Simulation summary

Calculations on a (001)-oriented surface of strontium lanthanum tin oxide SrLa<sub>2</sub>SnO<sub>6</sub> (P2<sub>1</sub>/c) (6.0 Å film) with GGA-PBEsol yield a computed E<sub>g</sub>^dir of 2.335 eV. With r²SCAN, we obtain for the neutral In<sub>Ti</sub> defect (14-fold site) in Ti<sub>5</sub>InGa<sub>2</sub> intermetallic (I4/mcm) (32-atom cell) an average nearest-neighbor outward relaxation at the defect site of 0.049 Å and a max. displacement of host atoms of 0.123 Å. With SCAN+rVV10, we obtain for a neutral O interstitial in Ba3HfFe2O9 (P-3m1) (30-atom cell) a total spin moment per cell of 16 μ_B and a highest spin moment of any atom of 3.443 μ_B. Calculations on a (001)-oriented slab of YAl intermetallic (about 11 Å thick, with Si for the outermost Al) with HISS yield an electronic density of states near the Fermi level (within about 0.2 eV) of 0.616 states/eV per atom. With r²SCAN, we obtain for the neutral V<sub>Rh</sub> defect (5-fold site) in magnesium lanthanum rhodium germanide MgLa<sub>2</sub>Rh<sub>3</sub>Ge<sub>4</sub> (P-4m2) (30-atom cell, from the pure elements) a formation energy of 1.75 eV. With r²SCAN, we obtain for the Nb<sub>Zr</sub> defect in hafnium zirconium carbide Hf<sub>2</sub>ZrC<sub>2</sub> (R-3m) (1 in 7) a substitution energy E<sub>sub</sub> of 0.45 eV. With GGA-PBEsol, we obtain for the neutral Ni<sub>Cr</sub> defect in Cr<sub>2</sub>Ir<sub>9</sub>Ni intermetallic (P4/mmm) (48-atom cell) an electronic density of states near the Fermi level (within about 0.4 eV) of 0.973 states/eV per atom, a degree of spin polarisation around E<sub>F</sub> of 5.64 %, a total spin moment per cell of 1.701 μ_B and a highest spin moment of any atom of 0.979 μ_B. Calculations on the neutral V<sub>Se</sub> defect (next to 2 Hf and 1 Ta) in hafnium tantalum tin selenide HfTaSnSe<sub>6</sub> (Cm) (27-atom cell, from the pure elements) with optB88-vdW (remark: doubtful: it includes the strain energy of another functional's geometry) yield a formation energy of 2.14 eV. Calculations on a (010)-oriented slab of Mn<sub>3</sub>Fe<sub>2</sub>Co intermetallic (about 8 Å thick (on the ordered crystal's own axes), with Pt for the outermost Mn) with HSE yield an electronic density of states near the Fermi level (within about 0.2 eV) of 0.340 states/eV per atom, a degree of spin polarisation around E<sub>F</sub> of -29.51 % and a highest spin moment of any atom of 3.854 μ_B. With r²SCAN, we obtain for the palladium platinum nickel germanide PdPt<sub>2</sub>NiGe<sub>2</sub> (P3m1) an electronic density of states near the Fermi level (within about 0.4 eV) of 0.343 states/eV per atom. With MACE-MPA-0 (machine-learned potential), we obtain for the neutral Vac<sub>V</sub> defect in V<sub>2</sub>W intermetallic (Fd-3m) (24-atom cell, W-rich) a formation energy of 2.48 eV. With LAK, we obtain for ordered B<sub>3</sub>Al<sub>0.5</sub>In<sub>0.5</sub>Sb<sub>3</sub>As (Fmm2) (remark: doubtful: it includes the strain energy of another functional's geometry) a B<sub>3</sub>AlSb<sub>3</sub>As–B<sub>3</sub>InSb<sub>3</sub>As mixing energy (Pmm2 endmembers as reference) of 5.638 meV per atom. With GGA-PBEsol, we obtain for YAuBi<sub>2</sub> intermetallic (P4/nmm) an electronic density of states near the Fermi level (within about 0.2 eV) of 0.408 states/eV per atom. With SevenNet-l3i5+D3(BJ) (machine-learned potential), we obtain for a (110)-oriented surface of LiNbFeSn intermetallic (F-43m) (8.6 Å film) a surface energy of 1.72 J/m^2. Calculations on a (101)-oriented surface of Ti<sub>2</sub>Ni<sub>2</sub>Ga intermetallic (P4/mbm) (9.6 Å film) with SOGGA yield a computed bandgap energy of 0.00 eV. Calculations on the Ca<sub>Sn</sub> defect in tin sulfide SnS<sub>2</sub> (I4<sub>1</sub>/amd) (1 in 8) with WC (remark: doubtful: it includes the strain energy of another functional's geometry) yield a substitution energy E<sub>sub</sub> of -0.47 eV.